[r²SCAN+U] monoclinic NiSiO4 (space group #12): min(E_non-FM) − EFM = -1 meV per magnetic atom
[r²SCAN] tetragonal CoGa3 (101) (space group #136), no spin: surface energy per unit area = 1.20 J m-2
[r²SCAN] orthorhombic SrW5Si3 (space group #25): ρ_calc = 11.28 g/cm3, energy relative to competing phases = 55 meV/atom, cohesive energy Ec = 6.35 eV/atom, electronic density of states at the Fermi level N(EF) = 0.31 per eV per atom
[r²SCAN] triclinic La2AlCr2N5 (space group #2): site magnetic moment (max.) = 2.31 μ_B, μ_0M_s = 0.00 T, absolute value of the spin polarization at EF = 0.00 %
[HSE] trigonal GeTc2O6 (space group #162): calculated band gap = 2.93 eV
[r²SCAN] monoclinic Ba6Hf4ReTcO18 (space group #10): heat of formation = -3.22 eV/atom
[r²SCAN] Rb2CoO3 (space group Cmce): ρ_calc = 4.07 g/cm3, energy relative to competing phases = -30 meV/atom, cohesive energy Ec = 3.93 eV/atom
[r²SCAN] monoclinic Al3O4(OH) (space group #5): ρ_calc = 3.81 g/cm3, energy relative to competing phases = 36 meV/atom, cohesive energy Ec = 5.95 eV/atom
[r²SCAN] triclinic MoCu6 (space group #2): heat of formation = 0.05 eV/atom
[r²SCAN+rVV10] Sc(AsF6)F2 (space group P21/c): average volume per atom = 14.7 A^3/atom
[r²SCAN+rVV10] monoclinic Zn4InP5 (space group #10): ρ_calc = 4.47 g/cm3, energy relative to competing phases = 29 meV/atom, cohesive energy Ec = 2.97 eV/atom
[r²SCAN] HfTi3 (space group R-3m), (10-14) surface: surface energy per unit area = 1.79 J m-2